First-principles data

We ran HSE06 ΔSCF on r2SCAN+rVV10 geometries on a Cl atom (bonded to Si; one of 3 alike) of intact adsorbed Si2Cl6 on amorphous HfO2 with 6.7 OH per nm² (coverage 0.84 per nm²) (remark: its lab check passed, but had no case like this; one small patch, and a learned potential made the glass; at best metastable, as a reacted form is lower) and found that its binding energy E_b of the chlorine 2p3/2 level with respect to the vacuum level of the surface without adsorbates (calibrated to one measured line) is 203.89 eV.